the reaction Rh(hfac)* + H* → Rh* + Hhfac* on Rh(211) (Hhfac: hexafluoroacetylacetone (enol), hfac: hexafluoroacetylacetonate) was studied in rev-vdW-DF2 (remark: the saddle is only one stage's, and another may be higher; DFT didn't follow the whole path), where its Rh-O distance in the transition state (breaking bond) equals 2.07 Å, its O-H distance in the transition state (forming bond) equals 1.41 Å, its magnitude of the transition state's imaginary frequency (rigid slab) equals 996 cm-1, its net Bader charge on the adsorbate in the transition state equals -0.50 e and its zero-point correction to the forward barrier equals -0.08 eV.
A Si atom (bonded to 3 C and Cl) of intact adsorbed SiMe3Cl on NiSi(010) (clean surface, Pnma indexing, b = shortest axis) (at a coverage of 0.89/nm²) was studied in PBEsol ΔSCF on r2SCAN+rVV10 geometries (remark: its lab check passed, but had no case like this; the thin slab distorts; the surface is metastable, as it has a lower form; at best metastable, as a reacted form is lower; the hole is probably overscreened in this small cell), where its core-level Si 2p3/2 binding energy (from the Fermi level, calibrated to one measured line) equals 101.46 eV and its core-level Si 2p3/2 binding-energy shift (relative to the substrate's own line) equals 1.70 eV.
A substrate-free layer, 0.24 nm thick, parallel to the (111) plane of Au (Fm3̄m) (thickness of 1 atomic plane) was studied in PBEsol on rescaled r2SCAN geometries (remark: this method missed its lab check on elements' work functions), where its work function equals 5.79 eV.
An O atom (bonded to 1 In and 2 Ga; 3.91 Å from the defect) at interstitial H (charge -1; as a hydroxyl; nearest metals Ga at 2.4 Å, Zn at 2.6 Å, In at 2.8 Å, In at 2.9 Å and Ga at 3.2 Å) in amorphous In-Ga-Zn-O (In:Ga:Zn = 1:4:1) was studied in r²SCAN (remark: such values missed their lab check; a learned potential made the glass; metals trap two of the electrons, and in HSE06 such forms are almost never as stable as charge +1; the sign means little, as η is near 1), where its quadrupole coupling C_Q of ¹⁷O equals 3.73 MHz and its field-gradient asymmetry η equals 0.94.
Within optB88-vdW on rev-vdW-DF2 geometries, an ordered monolayer of the aminosilane C22H49NSi (O-H* + R-SiMe2(NMe2) → O-SiMe2R* + HNMe2, R = octadecyl) on (0001) face of α-quartz (SiO₂) carrying 9.7 geminal silanol groups per square nanometre (remark: this kind of calculation missed its lab check) is found to have a packing density with the lowest energy per molecule (out of 1.95, 2.44 and 3.25) of 1.95 molecules/nm².
Within transition-state theory with Eckart tunneling on r2SCAN-D4//ωB97X-D3(BJ), the addition channel of the gas-phase VOCl₃ + H₂O reaction leading to V(OH)₂Cl₃ (remark: not checked against measurements; may be far slower at low pressure) is found to have a log10 of the rate constant in cm³ molecule⁻¹ s⁻¹ (100 °C, high-pressure limit) of -27.9, a log10 of the rate constant in cm³ molecule⁻¹ s⁻¹ (200 °C, high-pressure limit) of -25.0, a log10 of the rate constant in cm³ molecule⁻¹ s⁻¹ (300 °C, high-pressure limit) of -23.0 and a log10 of the rate constant in cm³ molecule⁻¹ s⁻¹ (400 °C, high-pressure limit) of -21.5.
Within r2SCAN+rVV10, the reaction AlCl3(g) → AlCl2* + Cl* (dissociative adsorption; AlCl2 goes to the N atom and Cl to the Al atom) at two bonded surface atoms (bare Al and bare N) on adsorbate-free AlN(101̄0) (periodic surface cell, 1.23 nm²) is found to have a zero-point correction to the activation barrier (from the adsorbed state) of 0.01 eV, a zero-point correction to the transition-state energy (relative to the separated reactants) of 0.03 eV, a zero-point correction to the adsorption energy before reaction of 0.02 eV and a zero-point correction to the reaction energy (from the separated reactants to the product) of 0.03 eV.
Within DD-PBE0 on HSE06 geometries, N on Si's site in beta-Si3N4 (P63/m) (charge 0, spin 1/2, about C1 symmetry, nucleus: Si with 4 N at 1.71 to 1.83 Å, 3.0 Å from the atom with the most spin) (remark: the isotropic part lacks core polarization) is found to have an isotropic ²⁹Si hyperfine coupling a of -12.2 MHz and an axial ²⁹Si hyperfine coupling b (A∥ = a + 2b) of -1.56 MHz.